At the PBEsol level, monoclinic S3 Se2 Sn6 Te1 in C2 (remark: doubtful: the cell and its end members may not have kept one structure) shows an energy of mixing from Sn3SeTe2 and Sn3SeS2 in the Immm structure of 12 meV/atom.